Calculated properties

We ran r²SCAN+rVV10 shifted to the HSE06 gap on C8H7CuO2S (Pc) and found that its refractive index at long wavelengths is 1.96, its electronic permittivity is 3.83, its refractive index at 589 nm is 2.06, its birefringence at long wavelengths is 0.400, its birefringence at 589 nm is 0.512 and its onset of direct absorption at 1 per μm is 2.62 eV.
When orthorhombic Co2FeB (Pnma) is calculated with DFT-r2SCAN, the states at the Fermi level per eV per atom of its element (Fe 3d) is 0.50, the states at the Fermi level per eV per atom of its element (Co 3d) is 0.76 and the states at the Fermi level per eV per atom of its element (B 2p) is 0.17.
When rhombohedral Al6Ti7 (R-3m) is calculated with DFT-r2SCAN, the bulk modulus is 114 GPa.
We ran r²SCAN with spin–orbit coupling on monoclinic (C2H10N2)Br2 (C2/m) and found that its valence spin splitting is 0.00 meV, its valence spin splitting coefficient α is 0.00 eV Å, its conduction spin splitting is 0.00 meV and its conduction spin splitting coefficient α is 0.00 eV Å.
When leiteite zinc metaarsenite is calculated with r²SCAN+rVV10, the bulk modulus is 40 GPa.
When orthorhombic PtSr2Ba (Cmcm) is calculated with r²SCAN+rVV10, the states at the Fermi level is 0.52 per eV per atom.
We ran DFT-r2SCAN on CaGa2O4 (Ama2) and found that its mean Bader charge (Ca) is 1.65 e, its mean Bader charge (Ga) is 1.90 e and its mean Bader charge (O) is -1.36 e.
We ran DFT-r2SCAN on hexagonal Ti5CSb3 (P6_3/mcm) and found that its states at the Fermi level is 0.84 per eV per atom.
We ran r²SCAN+rVV10 on hexagonal MoVSe4 (P-6m2) and found that its electron mass (in the ab plane) is 0.84 m_e.
We ran r²SCAN+rVV10 on cubic CdGd2Se4 (Fd-3m) and found that its largest spin moment within a sphere is 6.98 μB, its mean spin splitting in the top 1 eV of filled states is 0.022 eV, its mean spin splitting in the bottom 1 eV of empty states is 0.035 eV and its best other order less best altermagnet is -0.1 meV per magnetic atom.
When CuPd3Se6 (R3) is calculated with DFT-r2SCAN, the volume is 20.0 Å³ per atom.
When orthorhombic Mo3V3Nb2 (Immm) is calculated with DFT-r2SCAN, the volume is 15.2 Å³ per atom.
We ran DFT-r2SCAN on tetragonal Rh5ScCa2Ge2 (P4/mbm) and found that its absorption of a small sphere in water (400 to 700 nm) is 22 μm²/μm³ and its absorption of a small sphere in water (700 to 1350 nm) is 6.6 μm²/μm³.
When CuAuGa (I4mm) is calculated with DFT-r2SCAN, the unscreened plasma energy of free electrons is 8.04 eV, the least unscreened plasma energy over polarisations is 7.71 eV, the lowest plasmon is 11.65 eV, the plasmonic quality −ε1/ε2 at 633 nm is 1.8, the sunlight absorbed by an opaque piece is 25 % and the daylight through a 10 nm film is 38 %.
When tetragonal Pd6TiZr (P4/mmm) is calculated with DFT-r2SCAN, the resistivity times mean free path along worst axis is 69.6 ×10⁻¹⁶ Ω m².
We ran DFT-r2SCAN on tetragonal AlMoZr2 (P4/mmm) and found that its reflectance (450 nm) is 59 %, its reflectance (550 nm) is 52 %, its reflectance (633 nm) is 52 % and its reflectance (650 nm) is 52 %.